First-principles data

crystal & space group & method & remark & highest phonon wavenumber at q = 0 (without LO–TO splitting) [1/cm] \\
\hline
Co4Cu5 & I4/mmm, no. 139 & EAM (force field) & without LO-TO splitting & 256 \\